{"compound": "zincblende TaN", "method": "r2SCAN", "E_form [eV/atom]": -0.8, "expt.": "TaN (phase not stated): formation enthalpy -58.2 kcal/mol, or -1.26 eV/atom (298 K)"}
{"compound": "CuTi₄Al₅", "space_group": "P4/mmm, No. 123", "system": "+2.25% shear strain between [001] and [110]", "method": "PET-OMat-S (machine-learned potential)", "energy difference ΔE with respect to the unstrained lattice [meV per atom]": 2.686, "shear component of the stress tensor [GPa]": 2.446}
{"compound": "Li₃NbS₂Se₂", "space_group": "Cmm2, No. 35", "system": "-1.6% biaxial strain in the (100) plane", "method": "SOGGA", "V/N [A^3/atom]": 28}
{"compound": "α-PbO2-type SnO₂", "system": "-1.5% biaxial strain in the (100) plane", "method": "r2SCAN", "median photon energy of the optical transitions [eV]": 9.820, "energy difference ΔE with respect to the unstrained lattice [meV per atom]": 4.542, "mean in-plane stress (negative in compression) [GPa]": -3.772}
{"compound": "Y₂Pt₁₀Al₃Ga", "space_group": "Amm2, No. 38", "method": "SCAN+rVV10", "remark": "doubtful: it includes the strain energy of another functional's geometry", "E_form [eV/atom]": -1.2}
{"compound": "ordered Sr₀.₂₅Ca₀.₇₅Ag", "space_group": "P3m1, No. 156", "system": "on the lattice of SrCa3Cu4", "method": "PBEsol", "density of electronic states g(E) within roughly 0.2 eV on either side of the Fermi level [states/eV per atom]": 0.634, "elastic constant C11 [GPa]": 40.76, "elastic constant C12 [GPa]": 45.74, "elastic constant C13 [GPa]": 48.83, "elastic constant C33 [GPa]": 39.83, "elastic constant C44 [GPa]": 13.96}
{"compound": "Sn₃Zn₃Se₅Te", "space_group": "P4mm, No. 99", "method": "PET-OMAD-S (machine-learned potential)", "lowest optical phonon frequency at Γ (imaginary shown as negative) [cm-1]": -107.5}
{"compound": "FePd3B4", "space_group": "Pmm2", "system": "spins up-up-down", "method": "LDA", "net magnetization [μB/atom]": 0.0}
{"compound": "CuGa₄MnSe₈", "space_group": "R3m, No. 160", "system": "+1.5% biaxial strain in the (0001) plane", "method": "r2SCAN", "density of electronic states g(E) within roughly 0.4 eV on either side of the Fermi level [states/eV per atom]": 0.171, "spin polarization P close to the Fermi level [%]": 77.98, "maximum site-projected spin moment [μB]": 4.082, "energy difference ΔE with respect to the unstrained lattice [meV per atom]": 4.257, "mean in-plane stress (negative in compression) [GPa]": 2.086}
{"compound": "ordered Hg₀.₆Zn₀.₄S", "space_group": "I4̄m2, No. 119", "system": "-0.5% uniaxial strain along [001]", "method": "HSE06", "average strain perpendicular to the loading direction [%]": 0.214}
{"compound": "MnAu5Al", "space_group": "P4/mmm", "method": "PBEsol+SOC", "net magnetization [μB/atom]": 0.0}
{"compound": "Pt₃Ag₂Cu₂", "space_group": "C2/m, No. 12", "method": "HSE12s", "calculated E_gap [eV]": 0.0}
{"compound": "Ga₄Al₃PAs₆", "space_group": "R3m, No. 160", "system": "on the lattice of In4Al3PAs6", "method": "r2SCAN", "calculated minimum vertical band gap [eV]": 0.531}
{"compound": "C10H6As4O4", "space_group": "Fmmm", "method": "HSE06+D3(BJ)", "E_form [eV/atom]": -0.1}
{"compound": "UFeSe₃", "space_group": "Cmcm, No. 63", "method": "PBEsol", "E_form [eV/atom]": -0.7}
{"compound": "V₂Ni₇", "space_group": "C2/m, No. 12", "method": "LDA", "density of electronic states g(E) within roughly 0.2 eV on either side of the Fermi level [states/eV per atom]": 1.004}